Calculated properties

| formula | space group | case | functional | remark | result |
|---|---|---|---|---|---|
| Al4Au2La2PdPt | Amm2, orthorhombic | - | PET-OMat-S (machine-learned potential) | - | lowest zone-center optical phonon frequency (negative if imaginary) 50.53 cm-1 |
| Cl4InNa2Tl | Imma, orthorhombic | lattice parameters set to Na2TlInBr4 values | DFT-HSE06 | - | avg. NN distance rNN 3.122 Å; mean bond length between the Cl site and its 6 nearest neighbours 3.192 Å |
| Mo9ScY2 | R-3m, rhombohedral | - | DFT-r2SCAN | - | electronic DOS in a window of about ±0.4 eV centered on the Fermi energy 0.848 states/eV per atom |
| Al4CuNi | C2/m, monoclinic | - | r2SCAN+rVV10 | - | average volume per atom 14 Å³/atom |
| Co4EuIr4Rh4 | I4/mmm, tetragonal | - | PBE+U | - | net magnetization 0.3 μB/atom |
| Cd5SeTe4 | I-4, tetragonal | +6.75% shear, axes [110] and [001] | DFT-r2SCAN | - | avg. NN distance rNN 2.749 Å; shortest Cd nearest-neighbour distance 2.667 Å; first-shell Cd bond distance (max.) 2.867 Å |
| Ag2Co3Mo3 | Pmm2, orthorhombic | - | DFT-r2SCAN | doubtful | lowest zone-center optical phonon frequency (negative if imaginary) 40.69 cm-1 |
| FeMn4N2Si2V | I422, tetragonal | - | PET-OMat-S (machine-learned potential) | without LO-TO splitting | highest-frequency Γ mode without LO–TO splitting 648 cm-1 |
| CdIn4P4Se | R3m, rhombohedral | - | DFT-r2SCAN | - | average volume per atom 26 Å³/atom |
| CoNi2 | C2/m | -2% uniaxial strain along [010] | DFT-PBEsol | - | average volume per atom 10 Å³/atom |
| Co2V | Immm, orthorhombic | - | DFT (LDA) | - | net magnetization 0.3 μB/atom |
| Fe2NbTa4Ti | P4/mmm, tetragonal | - | rMS-RPBEl | - | electronic DOS in a window of about ±0.2 eV centered on the Fermi energy 0.694 states/eV per atom; spin polarisation in the vicinity of the Fermi level 4.19 %; highest spin magnetic moment among all atomic sites 1.125 Bohr magnetons |
| SrCa2As2 | P-3m1 | - | PBE0 | - | theoretical minimum direct band gap 2.966 eV |
| N4Ru2TiV | P3m1, trigonal | - | DFT-r2SCAN | - | unit cell dimension a 2.857 Å; lattice constant c 10.95 Å; density 7.660 g cm⁻³; avg. NN distance rNN 2.040 Å |
| CaP4Sr | C2, monoclinic | - | DFT-HSE06 | doubtful: the k-mesh, or the interpolation on it, may be too coarse | electronic DOS in a window of about ±0.2 eV centered on the Fermi energy 0.164 states/eV per atom |
| IrPd | I4_1/amd, tetragonal | - | DFT-HSE06 | - | bulk elastic modulus 292 GPa |
| C5FeSe5 | C2/c | - | GW (G₀W₀@r2SCAN) | - | theoretical band gap 2.7 eV |
| InPd2Zn | Fm-3m, cubic | - | DFT-PBEsol | - | bulk elastic modulus 152 GPa |
| S2Zr | P6_3mc, hexagonal | biaxially strained by +1% in the (0001) plane | DFT (LDA) | doubtful: differences from other cells or methods may come from unequal k-meshes, smearings or other settings | me* 0.76 m₀ |
| CoGeV | I4mm, tetragonal | - | DFT-r2SCAN | - | average volume per atom 12 Å³/atom |
| CH4N2Te | Pnma, orthorhombic | - | HSE06+D3 | - | theoretical band gap 3.7 eV |
| BCo6Sn2 | P-62m, hexagonal | lattice parameters set to Co6BGe2 values | DFT-r2SCAN | - | electronic DOS in a window of about ±0.2 eV centered on the Fermi energy 0.812 states/eV per atom; spin polarisation in the vicinity of the Fermi level -68.09 %; highest spin magnetic moment among all atomic sites 1.276 Bohr magnetons |
| MoSe3Ta2Te3 | P3m1, trigonal | lattice parameters set to MoPt2Se3Te3 values | DFT (LDA) | - | electronic DOS in a window of about ±0.2 eV centered on the Fermi energy 0.726 states/eV per atom |
| CaLa2PbO6 | R-3 | - | MACE-MPA-0 (machine-learned potential) | - | C44 37.22 GPa; isotropic Poisson ratio (VRH) 0.273; speed of sound (longitudinal, polycrystalline) 4.738 km/s; speed of sound (shear waves, polycrystal) 2.648 km/s; elastic-constant Debye temperature TD 348.2 K |